r2SCAN+rVV10 predicts that the band of the O-H stretch of weakly hydrogen-bonded OH bonded to Si (one mode per cell) at the reacting site before the step O-SiH3* + H2O → O-SiH2(OH)* + H2 (earlier: SiH3(NiPr2) binds at O-H and loses NiPr2 as HNiPr2) on α-cristobalite SiO2(101) with 4.9 single silanols per nm² (1.6 nm² cell) (remark: such values missed their lab check in r2SCAN+rVV10; rough for a hydrogen-bonded group) has an anharmonic wavenumber (Morse estimate) of 3569 cm-1.

DFT-r2SCAN gives an H atom (neighbours Zn at 1.62 Å (which has 3 O), Zn at 1.82 Å (4 O); nearest O at 2.60 and 2.67 Å) at an O vacancy holding one H (charge -1; as H on metal; the missing O was bonded to 4 Zn; nearest metals Zn at 1.8 Å, Zn at 1.8 Å, Zn at 2.0 Å, Zn at 2.2 Å and Ga at 3.1 Å) in a-GaZnO (Ga:Zn = 1:2) (remark: such values missed their lab check, which had only other elements; a learned potential made the glass; it may ionize in a larger cell; metals trap two of the electrons, and in HSE06 such forms are almost never as stable as charge +1) a quadrupole coupling C_Q of ²H of 0.067 MHz and a field-gradient asymmetry η of 0.12.

one-shot HSE06 on r2SCAN+rVV10 orbitals and geometries gives a suspended 6-cation-layer-thick TiO2 membrane cut parallel to the (101) plane of anatase (I41/amd) (2×1 surface cell, unpassivated surfaces, 1 La_Ti and 1 F_O co-doping per 39 Å² supercell, dopants in the central layers of the slab) (remark: not checked against measurements; the k-mesh can miss a band edge) an ionisation energy (face with the higher vacuum level) of 8.30 eV and an ionisation energy (face with the lower vacuum level) of 8.26 eV.

DFT-PBEsol predicts that a free-standing 0.56 nm diameter [111] nanowire of Ni in Fm-3m (14 atoms per repeat) (remark: a lower magnetic state may have been missed) has a largest atomic magnetic moment of 0.83 μB, a lowest atomic magnetic moment (negative if opposed to the largest) of 0.70 μB and a net sum of the atomic magnetic moments (per 14-atom cell) of 10.76 μB.

DFT-r2SCAN predicts that K replacing C (KC) in 4H-carborundum (4H phase, h site of the C sublattice, +1 charge state, spin moment 2 μB) has a distance from K to Si (the 4 nearest Si) of 2.66 Å and a stretching force constant between K and Si (the 4 nearest Si) of 5.2 eV/Å².

HSE06 on r2SCAN geometries predicts that a Zn atom (bonded to 3 O; to 4 O without the defect; 2.23 Å from the defect) at an O vacancy (charge +2; the missing O was bonded to 1 Ga and 3 Zn; nearest metals Zn at 2.2 Å, Ga at 2.3 Å, Zn at 2.5 Å, Zn at 2.6 Å and Ga at 3.1 Å) in amorphous In-Ga-Zn oxide (In:Ga:Zn = 1:3:6) (remark: such values missed their lab check; a learned potential made the glass; includes a lasting rearrangement of the glass) has a quadrupole coupling C_Q of ⁶⁷Zn of 49.6 MHz.

r2SCAN+rVV10 predicts that a C atom (in C11H25HfN3; bonded to 3 H and N; C-N 1.45 Å; one of 5 alike) of reacted HfCp(NMe2)3 (turned into C11H25HfN3 (with H2 from the slab, on O)) on hydroxylated β-Ga2O3(010) (5.8 terminal OH/nm², 5.8 bridging OH/nm²) (adsorbed at a surface density of 0.73 × 10¹⁴ per cm²) (remark: other products may be lower) has a shortest bond length C-H of 1.10 Å, a longest bond length C-H of 1.11 Å and a height above the adsorbate-free surface's top heavy atom of 2.9 Å.

DFT-r2SCAN predicts that a Ga atom (bonded to 4 O at 1.80 to 1.87 Å) (the higher in coupling of 2 such) in a-GaZnO (Ga:Zn = 5:1) (no defects, quench #3) (remark: such values missed their lab check; a learned potential made the glass) has a quadrupole coupling C_Q of ⁷¹Ga of 18.8 MHz and a field-gradient asymmetry η of 0.14.